Computed values

With vdW-DF3-opt2, we obtain for CsCl-type CaPd (space group Pm-3m, #221) a density of states within about 0.4 eV of the Fermi energy of 0.371 states/eV per atom.

Calculations on the point defect Va_Si⁰ in Ti2SiGe3 (space group C222, #21) (36-atom cell) with hybrid DFT (HSE06) yield a density of states within about 0.4 eV of the Fermi energy of 0.359 states/eV per atom.

Calculations on Ca6SiGeO2 (space group Fm-3m, #225) with DFT (r2SCAN) (remark: doubtful: the cell and its end members may not have kept one structure) yield a mixing enthalpy with respect to Pm-3m Ca3GeO and Pm-3m Ca3SiO of -0.003 meV per atom.

Calculations on YAgS2 (space group P3m1, #156) with HISS yield a computed direct gap Eg,dir of 3.853 eV.

Calculations on the point defect Ti_Ta in TaNbCAs (space group P63mc, #186) (1 in 8) with MS0 yield a density of states within about 0.4 eV of the Fermi energy of 0.312 states/eV per atom.

Calculations on Sr2RuGa (space group R3m, #160) with PET-OMAD-S (machine-learned potential) yield an E_form of -0.2 eV/atom.

Calculations on ScTi2Co3 (space group P4/mmm, #123) with r²SCAN+rVV10 yield a net spin moment of 0.3 μB per atom.

Calculations on Sc4Ir3 (space group R-3m) with hybrid DFT (HSE06) yield a density of states within about 0.4 eV of the Fermi energy of 0.444 states/eV per atom.

With PET-OMat-S (machine-learned potential), we obtain for CrRh2Co (100) (space group I4/mmm, #139) (7.4 Å film) an E_surf of 2.4 J m-2.

Calculations on Mo2WPt6Cu3 (space group Cmmm, #65) with DFT (r2SCAN) yield a density of states within about 0.4 eV of the Fermi energy of 0.534 states/eV per atom and a mixing enthalpy with respect to P4/mmm WPt2Cu and P4/mmm MoPt2Cu of -1.460 meV per atom.

Calculations on Hf4TiN5 (100) (space group I4/m, #87) (7.0 Å film) with PET-OMAD-S (machine-learned potential) yield an E_surf of 2.0 J m-2.

With DFT (PBEsol), we obtain for Al3GaSb3As (space group R3m, #160) an atomic volume of 27 Å³/atom.